Q: What does DFT (PBE) give for the (001) surface of MnP-type PtGe [Pnma] (9.2 Å film) (remark: doubtful)?
A: The N(E) within ~0.2 eV of E$_{F}$ is 0.462 states/eV per atom.

In experiments on O2Ti (phase not stated), the Young's modulus is 283 GPa (298 K, isotropic average from single-crystal elastic constants). In experiments on O2Ti (rutile, P42/mnm), the shear modulus is 113.6 GPa (298 K).
Q: What does r2SCAN meta-GGA give for anatase O$_{2}$Ti [I4$_{1}$/amd, tetragonal]?
A: The G$_{Hill}$ is 61.95 GPa, the Young's modulus (Voigt–Reuss–Hill average) is 168.4 GPa, the single-crystal elastic constant C11 is 365.0 GPa, the single-crystal elastic constant C12 is 158.5 GPa, the single-crystal elastic constant C13 is 153.4 GPa and the single-crystal elastic constant C33 is 210.6 GPa.

Q: What does PBE+D3(BJ) give for SnSSe [P3m1]?
A: The lattice parameter a is 3.753 Å, the lattice parameter c is 11.85 Å, the theoretical density is 5.282 g/cm^3, the mean nearest-neighbour distance is 2.642 Å and the average spacing between neighboring layers is 5.922 Å.

Q: What does DFT (PBEsol) give for the (11-20) surface plane of COTi$_{2}$ [R-3m, rhombohedral] (7.5 Å film)?
A: The work function φ is 3.3 eV.

Measurements on Mo0.5W0.5S2 (alloy, P63/mmc) find a smallest direct gap of 1.86 eV (300 K, A exciton transition energy, exciton binding not added).
Task: estimate the HSE06@PBE result for MoS$_{4}$W [Cm, monoclinic].
Answer: theoretical smallest valence-to-conduction band gap at the same k-point 2.143 eV

In the lab, BN (P63mc) shows a = 2.55, c = 4.213 Å (w-BN, 298 K, X-ray structural analysis).
Task: estimate the DFT (PBEsol) result for w-BN [P6$_{3}$mc, hexagonal].
Answer: lattice parameter a 2.540 Å and lattice parameter c 4.202 Å

Task: estimate the PET-OMat-S (machine-learned potential) result for a substitutional chlorine impurity at the sulfur site (site 2 of 3) in Pt$_{2}$S$_{3}$Te [P3m1, trigonal] (1 in 12) (remark: doubtful: it includes the strain energy of another functional's geometry).
Answer: substitution energy E$_{sub}$ -0.4 eV

Q: What does PBE+D3(BJ) give for the (11-20) surface plane of rhombohedral Al$_{4}$C$_{3}$ (6.7 Å film) (remark: doubtful: it includes the strain energy of another functional's geometry)?
A: The surface energy σ is 2.3 J/m2.

Q: What does DFT (PBEsol) give for substitutional arsenic in a sheet of P (under +0.8% of biaxial strain in its plane, 1 in 32) (remark: doubtful: it includes the strain energy of another functional's geometry)?
A: The substitution energy E$_{sub}$ is 0.2 eV.

Q: What does DFT (PBEsol) give for the (010) surface plane of monoclinic HNaO (8.4 Å film)?
A: The surface energy σ is 0.4 J/m2.

Experimentally, the (110) surface of GaP (F-43m) has an electron affinity of 3.45 eV (single crystal, (110) face, cleaved surface, approximate preliminary value, photoemission).
Q: What does PBE0@PBE give for the (110) surface plane of 3C-GaP (7.8 Å film)?
A: The electron affinity χ is 3.5 eV.

Task: estimate the DFT (PBEsol) result for CrNiTe2 [Imm2].
Answer: net magnetic moment μ 0.8 Bohr magnetons per atom

Q: What does WC give for a substitutional silicon impurity at the nitrogen site in cubic Hf$_{3}$N$_{4}$ (1 in 16) (remark: doubtful)?
A: The net spin magnetic moment per cell is 0.481 μ_B and the largest local spin magnetic moment μ$_{spin}$ is 0.075 μ_B.

Task: estimate the DFT (PBEsol) result for the (010) surface plane of O$_{4}$TiZr [P2$_{1}$/m, monoclinic] (3.8 Å film).
Answer: electron affinity χ 3.5 eV

Q: What does DFT (PBE) give for a sheet of ZrSnN2Cl2?
A: The ionisation energy is 7.2 eV.

Task: estimate the DFT-LDA result for Br incorporated on the Se sublattice (Br_Se) in In₄Te₂SeS [P3m1] (1 in every 4 substituted) (remark: doubtful).
Answer: net spin magnetic moment per cell 0.000 μ_B and largest local spin magnetic moment μ$_{spin}$ 0.000 μ_B